r2SCAN meta-GGA gives IrBiS in P213 a Poisson's ratio (Hill average) of 0.252, a longitudinal speed of sound in a polycrystal of 4.509 km/s, a transverse speed of sound in a polycrystal of 2.597 km/s and an elastic Debye temperature of 317.5 K.
GGA-PBEsol gives cubic Zr₃Zn in Pm3̄n, #223 a Poisson's ratio (Hill average) of 0.270, a longitudinal speed of sound in a polycrystal of 5.073 km/s, a transverse speed of sound in a polycrystal of 2.848 km/s and an elastic Debye temperature of 348.2 K.
r2SCAN meta-GGA gives cubic CrTiCoSi in F4̄3m, #216 (remark: doubtful) a Poisson's ratio (Hill average) of 0.354, a longitudinal speed of sound in a polycrystal of 6.261 km/s, a transverse speed of sound in a polycrystal of 2.978 km/s and an elastic Debye temperature of 424.5 K.
HSE06 hybrid DFT predicts that cubic Zr₃ZnC in Pm3̄m, #221 has a Poisson's ratio (Hill average) of 0.205, a longitudinal speed of sound in a polycrystal of 6.615 km/s, a transverse speed of sound in a polycrystal of 4.030 km/s and an elastic Debye temperature of 503.6 K.
HSE06 hybrid DFT predicts that tetragonal NbCo₂Cu in P4/mmm, #123 has a Poisson's ratio (Hill average) of 0.293, a longitudinal speed of sound in a polycrystal of 6.282 km/s, a transverse speed of sound in a polycrystal of 3.399 km/s and an elastic Debye temperature of 493.6 K.
GGA-PBEsol gives Sr2MnTeO6 in Fm-3m (remark: not the ground state) a Poisson's ratio (Hill average) of 0.312, a longitudinal speed of sound in a polycrystal of 6.134 km/s, a transverse speed of sound in a polycrystal of 3.209 km/s and an elastic Debye temperature of 456.6 K.
GGA-PBEsol gives orthorhombic Mo₂NiRh in Cmmm, #65 a Poisson's ratio (Hill average) of 0.296, a longitudinal speed of sound in a polycrystal of 6.481 km/s, a transverse speed of sound in a polycrystal of 3.490 km/s and an elastic Debye temperature of 486.4 K.
r2SCAN meta-GGA predicts that Ba3MgO in Pm-3m has a Poisson's ratio (Hill average) of 0.311, a longitudinal speed of sound in a polycrystal of 3.245 km/s, a transverse speed of sound in a polycrystal of 1.699 km/s and an elastic Debye temperature of 173.1 K.
GGA-PBEsol gives VCo2 in Immm a Poisson's ratio (Hill average) of 0.326, a longitudinal speed of sound in a polycrystal of 6.538 km/s, a transverse speed of sound in a polycrystal of 3.323 km/s and an elastic Debye temperature of 500.3 K.
DFT-LDA gives cubic SnCoGe in F4̄3m, #216 a Poisson's ratio (Hill average) of 0.367, a longitudinal speed of sound in a polycrystal of 4.636 km/s, a transverse speed of sound in a polycrystal of 2.122 km/s and an elastic Debye temperature of 280.4 K.
r2SCAN meta-GGA gives L12 ZrPt3 in Pm-3m a Poisson's ratio (Hill average) of 0.300, a longitudinal speed of sound in a polycrystal of 4.772 km/s, a transverse speed of sound in a polycrystal of 2.551 km/s and an elastic Debye temperature of 334.6 K.
GGA-PBEsol predicts that cubic Lu₆In₂O in Fm3̄m, #225 has a Poisson's ratio (Hill average) of 0.253, a longitudinal speed of sound in a polycrystal of 3.508 km/s, a transverse speed of sound in a polycrystal of 2.018 km/s and an elastic Debye temperature of 236.9 K.
GGA-PBEsol predicts that monoclinic ordered TaSi₀.₅Ge₀.₅ in P2/m, #10 has a Poisson's ratio (Hill average) of 0.308, a longitudinal speed of sound in a polycrystal of 4.914 km/s, a transverse speed of sound in a polycrystal of 2.588 km/s and an elastic Debye temperature of 342.5 K.
GGA-PBEsol predicts that tetragonal Pt₂FePd₅ in I4/mmm, #139 has a Poisson's ratio (Hill average) of 0.340, a longitudinal speed of sound in a polycrystal of 4.831 km/s, a transverse speed of sound in a polycrystal of 2.377 km/s and an elastic Debye temperature of 326.6 K.
SOGGA gives Nb2H in C222 a Poisson's ratio (Hill average) of 0.400, a longitudinal speed of sound in a polycrystal of 5.487 km/s, a transverse speed of sound in a polycrystal of 2.243 km/s and an elastic Debye temperature of 324.9 K.
r2SCAN meta-GGA gives cubic RuSn in Pm3̄m, #221 a Poisson's ratio (Hill average) of 0.345, a longitudinal speed of sound in a polycrystal of 5.028 km/s, a transverse speed of sound in a polycrystal of 2.443 km/s and an elastic Debye temperature of 320.7 K.
GGA-PBEsol predicts that cubic KSrIrH₆ in F4̄3m, #216 has a Poisson's ratio (Hill average) of 0.269, a longitudinal speed of sound in a polycrystal of 3.673 km/s, a transverse speed of sound in a polycrystal of 2.065 km/s and an elastic Debye temperature of 294.3 K.
GGA-PBEsol predicts that Mo6PtAg in Pm-3 has a Poisson's ratio (Hill average) of 0.357, a longitudinal speed of sound in a polycrystal of 5.644 km/s, a transverse speed of sound in a polycrystal of 2.658 km/s and an elastic Debye temperature of 358.5 K.
GGA-PBEsol gives Sc2ZnSb in Amm2 a Poisson's ratio (Hill average) of 0.270, a longitudinal speed of sound in a polycrystal of 5.051 km/s, a transverse speed of sound in a polycrystal of 2.837 km/s and an elastic Debye temperature of 341.4 K.
GGA-PBEsol predicts that orthorhombic NiCuAl in Imm2, #44 has a Poisson's ratio (Hill average) of 0.349, a longitudinal speed of sound in a polycrystal of 5.853 km/s, a transverse speed of sound in a polycrystal of 2.817 km/s and an elastic Debye temperature of 415.4 K.
BEEF-vdW predicts that cubic CdHf₃N₄ in Pm3̄m, #221 has a Poisson's ratio (Hill average) of 0.252, a longitudinal speed of sound in a polycrystal of 5.897 km/s, a transverse speed of sound in a polycrystal of 3.397 km/s and an elastic Debye temperature of 488.6 K.
GGA-PBEsol predicts that orthorhombic LaYPtRh in Amm2, #38 has a Poisson's ratio (Hill average) of 0.363, a longitudinal speed of sound in a polycrystal of 3.766 km/s, a transverse speed of sound in a polycrystal of 1.746 km/s and an elastic Debye temperature of 208.2 K.
GGA-PBEsol gives cubic FrCsAgGaCl₆ in F4̄3m, #216 a Poisson's ratio (Hill average) of 0.337, a longitudinal speed of sound in a polycrystal of 3.281 km/s, a transverse speed of sound in a polycrystal of 1.627 km/s and an elastic Debye temperature of 182.9 K.
When CsBr (Pm-3m) is measured, the Poisson's ratio is 0.259 (polycrystal, 300 K, Hill average computed from single-crystal elastic constants), the longitudinal speed of sound is 2.464 km/s (CsCl structure, polycrystal, derived from elastic constants and density, VRH average), the transverse speed of sound is 1.413 km/s (CsCl type, single crystal, 286 K, Hill average of single-crystal constants, ultrasonic pulse) and the Debye temperature is 119 K. GGA-PBEsol gives CsCl-type CsBr a Poisson's ratio (Hill average) of 0.250, a longitudinal speed of sound in a polycrystal of 2.488 km/s, a transverse speed of sound in a polycrystal of 1.436 km/s and an elastic Debye temperature of 140.8 K.